Computed values

AlAs (110) surface, otherwise clean, reaction Al(CH3)2* → AlCH3* + CH3* (decomposition of an adsorbed fragment; the group's CH3 moves to a surface Al atom that is bonded to its site, and its Al atom bonds to a surface As atom that is two bonds from its site) at two bonded surface atoms (Al-CH3 and As-Al(CH3)2), 1.36 nm² surface cell / r²SCAN+rVV10 (remark: the surface rearranged as it relaxed) / length of the new C-Al bond in the product 1.96 Å / length of the new Al-As bond in the product 2.57 Å